Simulation summary

PET-OMat-S (machine-learned potential) predicts that Mn4FeRh7Si4 (P-43m) has a G<sub>Hill</sub> of 60.87 GPa, a Young's modulus (Voigt–Reuss–Hill average) of 166.5 GPa, an ω<sub>max</sub>(Γ) of the simulation cell of 330.2 1/cm, a VRH Poisson's ratio of 0.367, an isotropic aggregate V<sub>P</sub> of 5.747 km s⁻¹ and a S-wave velocity of the polycrystalline material of 2.630 km s⁻¹.